compound; system; method; remark; coverage-dependent reaction energy per added molecule (0 to 0.8 molecules per nm²) [eV]; coverage-dependent reaction energy per added molecule (0.8 to 1.7 molecules per nm²) [eV]; coverage-dependent reaction energy per added molecule (1.7 to 2.5 molecules per nm²) [eV]; coverage-dependent reaction energy per added molecule (2.5 to 3.4 molecules per nm²) [eV]; coverage-dependent reaction energy per added molecule (3.4 to 4.2 molecules per nm²) [eV]; coverage-dependent reaction energy per added molecule (4.2 to 5.1 molecules per nm²) [eV]
Si(100)-(2×1):H with one H per dimer atom; inhibitor layer of acetic acid (bound by AcOH + H* → C2H3O2* + H2), A = 1.18 nm² per cell; HSE06-D3(BJ)//r²SCAN+rVV10; "r2SCAN+rVV10 missed its lab check on layers' densities and losses; this layer may not form"; -0.61; -0.64; -0.66; -0.68; -0.57; -0.63